{"formula": "MnS2", "sg": "P21/m", "xc": "r2SCAN+rVV10", "calculated E_g (direct) [eV]": 0.45}